DFT results

BrI in Cmcm, #63 by vdW-DF => hole effective mass m_h* harmonically averaged over directions 1.801 mₑ, Hill-averaged shear modulus G_H 3.66 GPa, Young's modulus (Voigt–Reuss–Hill average) 9.40 GPa, Poisson's ratio (Hill) 0.285
Ni2CoFe2Mn in P4/mmm, #123, (1 1 0) surface plane, 5.2 Å thick film by PBEsol (remark: doubtful) => max. atomic spin moment m_s 3.832 Bohr magnetons
AlGeO3 in P-31m, #162, (10-10) surface plane, 16.8 Å thick film by vdW-DF => ionisation energy 6.72 eV
Au4Ca2SO7 in P1, #1, closely spaced dopants by optB86b-vdW => calculated largest E_g near the Fermi energy 1.363 eV, calculated electronic gap between occupied and empty levels 1.363 eV
AuBa2O2I in R-3m, #166, neutral antisite I on the Au sublattice (I_Au), 24-atom supercell, elemental reference states by SevenNet-0 (machine-learned potential) => formation energy E_f -0.38 eV
K2Sb2SSe3 in P1, #1 by r2SCAN => cell volume per atom 32.6 Å3/atom
orthorhombic PtSi in Pnma, #62, Ga substitutional on Si (Ga_Si), doped with 25% gallium by PBEsol => average DOS within approximately ±0.4 eV of the Fermi level 0.214 states/eV per atom
InAl2B3N6 in Cm, neutral B interstitial, 36-atom cell by r2SCAN => calculated largest E_g near the Fermi energy 0.879 eV, calculated electronic gap between occupied and empty levels 0.029 eV
PuCoC2 in Amm2, (010) surface, 9.0 Å film by PBEsol (remark: doubtful) => mean nearest-neighbour distance 1.797 Å, separation of the film's two opposite outermost atomic planes 7.910 Å, minimum atomic pair distance r_min 1.355 Å
HgCdMgTe3 in P-4m2, #115, neutral antisite Mg on the Hg sublattice (Mg_Hg) (site 2 of 2), 24-atom supercell, elemental reference states by vdW-DF2 (remark: doubtful: it includes the strain energy of another functional's geometry) => formation energy E_f -1.95 eV
CoHf2Si2 in C2/m, #12, (0 1 0) surface plane, 3.8 Å thick film by PBEsol => workfunction 4.46 eV
Zr2NaAsTe2 in R-3m, #166, neutral Te self-interstitial (Te_i), supercell of 24 atoms by PBEsol => average DOS within approximately ±0.4 eV of the Fermi level 0.298 states/eV per atom
Cu in Fm-3m, Ge substituting for Cu, 1 in 27 by PBEsol (remark: doubtful) => ΔE_sub -0.10 eV
Zn4Cd2S5Se in Pm, #6 by r2SCAN => a-axis lattice constant 6.895 Å, b-axis lattice constant 3.940 Å, lattice parameter c 9.658 Å
SnPd5 in C2/m, #12 by MS1 => average DOS within approximately ±0.2 eV of the Fermi level 0.763 states/eV per atom
GaIn4As3N2 in C2/m, #12 by LDA (remark: doubtful: it includes the strain energy of another functional's geometry) => mixing enthalpy with respect to I4/m In4GaN5 and I4/m In4GaAs5 199.6 meV atom⁻¹
Ga4Ba in I4/mmm, #139, (1 0 0) surface plane, 11.3 Å thick film by HSE06 => calculated E_g 0.00 eV
Pt3Sc4Ge in Pmm2, #25 by LDA => average DOS within approximately ±0.4 eV of the Fermi level 0.696 states/eV per atom
In3SbTe2 in P-3m1, #164, (10-10) surface plane, 3.7 Å thick film by r2SCAN => E_surf 0.50 J m-2
Ir8Ta in I4/mmm, #139 by r2SCAN => average DOS within approximately ±0.2 eV of the Fermi level 0.848 states/eV per atom
TiNb3Co8 in P3m1 by r2SCAN (remark: doubtful) => average DOS within approximately ±0.4 eV of the Fermi level 1.209 states/eV per atom, spin polarization near the Fermi level -21.18 %, max. atomic spin moment m_s 1.782 Bohr magnetons
In3Ag3Ni4 in P-3m1, #164, neutral Ni self-interstitial (Ni_i), supercell of 30 atoms by HSE12s => average DOS within approximately ±0.4 eV of the Fermi level 0.364 states/eV per atom
Cd5SeTe4 in I-4m2, #119, (1 0 0) surface plane, 6.8 Å thick film by r2SCAN => ionisation energy 5.51 eV
HgAg2GeS2Se2 in Fmm2, #42, (1 1 0) surface plane, 14.4 Å thick film by HSE06 => conduction band minimum below the vacuum level 5.24 eV